Calculated properties

Formula	Symmetry	Case	Theory	Remark	Surface energy [J/m²]	lab value
Ni3Fe	Pmmn	(100) surface, 4.0 Å film	SevenNet-l3i5 (machine-learned potential)	-	1.82	-
tetragonal YScPb	#139	(100) slab, 9.0 Å thick layer	r2SCAN	-	1.25	-
orthorhombic Ti2HfCN2	#44	(010) slab, 6.5 Å thick layer	PET-MAD-S 1.6 (machine-learned potential)	-	1.68	-
Cs2Se3	Cmc21	(100) surface, 8.1 Å film	PBE	-	0.14	-
rhombohedral Ca2NI	#166	(11-20) slab, 7.5 Å thick layer	PET-OMat-S+D3(BJ) (machine-learned potential)	-	0.77	-
NiCuAl	I4mm	(110) surface, 6.2 Å film	LDA	doubtful: it includes the strain energy of another functional's geometry	1.99	-
orthorhombic NbMo	#65	(100) slab, 12.9 Å thick layer	PBEsol	doubtful: it includes the strain energy of another functional's geometry	3.34	-
InAlSb2	P3m1	(11-20) surface, 6.7 Å film	SCAN	doubtful: it includes the strain energy of another functional's geometry	0.51	-
tetragonal CeFeSi	#129	(100) slab, 4.0 Å thick layer	CHGNet 0.3.0 (machine-learned potential)	-	0.85	-
orthorhombic CoAuGeSi	#31	(100) slab, 5.4 Å thick layer	PBEsol	-	1.39	-
cubic Li2PtGa	#216	(110) slab, 6.3 Å thick layer	PET-MAD-S 1.6 (machine-learned potential)	-	1.00	-
ε-CoSi	-	(001) slab, 6.6 Å thick layer	optB86b-vdW	doubtful: it includes the strain energy of another functional's geometry	2.24	-
tetragonal HfPtBi	#107	(110) slab, 7.2 Å thick layer	r2SCAN	doubtful: it includes the strain energy of another functional's geometry	1.05	-
rhombohedral CdHgSSe	#160	(11-20) slab, 4.3 Å thick layer	PBE+D3	-	0.35	-
rhombohedral MgScGaO4	#160	(11-20) slab, 6.7 Å thick layer	SevenNet-0 (machine-learned potential)	-	1.13	-
antifluorite Li2Se	#225	(111) slab, 13.7 Å thick layer	PBE+D3	-	0.52	-
half-Heusler LiCdAs	-	(110) slab, 11.2 Å thick layer	PBE	-	0.47	-
rhombohedral Bi	R-3m	(0001) surface, 7.8 Å film	LDA	doubtful: it includes the strain energy of another functional's geometry	0.31	Bi (phase not stated): mean surface energy = 0.55 J/m² (523 K, approximate value)
orthorhombic CoAuSi2	#31	(100) slab, 7.0 Å thick layer	PET-OMat-S (machine-learned potential)	-	1.16	-
tetragonal PtNiSi2	#99	(110) slab, 9.2 Å thick layer	WC	doubtful: it includes the strain energy of another functional's geometry	1.03	-
B1 NaCl	-	(001) slab, 11.2 Å thick layer	vdW-DF-cx	-	0.30	surface energy = 0.3 J/m² ((001) face, extrapolated to 0 K, cleavage or contact angle)
tetragonal Ni6SiSe2	#107	(100) slab, 5.3 Å thick layer	PBEsol	-	1.54	-
rhombohedral Ni3S2	-	(0001) slab, 9.3 Å thick layer	r2SCAN	doubtful: it includes the strain energy of another functional's geometry	1.44	-
cubic SrB6	#221	(311) slab, 3.8 Å thick layer	PET-OMAD-S (machine-learned potential)	-	2.13	-
zincblende AlP	-	(110) slab, 5.8 Å thick layer	PBEsol	-	1.05	-
tetragonal NaAlGe	#129	(100) slab, 10.4 Å thick layer	PBEsol	-	0.64	-
TiO	P-62m	(10-10) surface, 7.1 Å film	r2SCAN	doubtful: it includes the strain energy of another functional's geometry	2.23	-
monoclinic TaVO5	#11	(010) slab, 7.5 Å thick layer	PBE+U	doubtful: it includes the strain energy of another functional's geometry	0.56	-
Heusler MnRh2Sn	Fm-3m	(110) surface, 4.4 Å film	r2SCAN	doubtful: it includes the strain energy of another functional's geometry	1.57	-
hexagonal TaPbS2	#194	(11-20) slab, 6.6 Å thick layer	r2SCAN+rVV10	doubtful: it includes the strain energy of another functional's geometry	1.29	-
tetragonal Hf4NbC5	#139	(110) slab, 9.1 Å thick layer	PET-OMat-S (machine-learned potential)	-	1.59	-
rhombohedral ordered AlP0.2As0.8	#160	(11-20) slab, 6.0 Å thick layer	MS2	doubtful: it includes the strain energy of another functional's geometry	0.96	-